DFT results

| Compound | System | Method | Remark | Result |
|---|---|---|---|---|
| a Si dangling bond (backed by two Si and one O) with added S near the interface of HfO2 on Si(001) | 0.5 Å into the Si from interface 1, the upper (001) face of Si against HfO2 | hybrid DFT (HSE06) | one site in one model; the site was built around H, so may be tight; a lower structure may be missing; the passivant also bonds to other atoms; not checked against measurements | passivation reaction energy (negative if exothermic) exchanging atoms with orthorhombic S8 (Fermi level at mid-gap of Si) -1.37 eV; energy of passivation by H2S with release of H2 (exothermic if negative), Fermi level at mid-gap of silicon -0.95 eV |
| V_O + S near the interface of o-Hf0.5Zr0.5O2(100) on amorphous SiO2 | 0.7 Å beyond interface 1, inside orthorhombic Hf0.5Zr0.5O2 | hybrid DFT (HSE06) | one site in one model; a lower state of another sort isn't counted; not checked against measurements | passivation reaction energy (negative if exothermic) exchanging atoms with orthorhombic S8 (Fermi level at mid-gap of orthorhombic Hf0.5Zr0.5O2) 1.54 eV; passivation reaction energy (negative if exothermic) from H2S, releasing H2 (Fermi level at mid-gap of orthorhombic Hf0.5Zr0.5O2) 1.96 eV |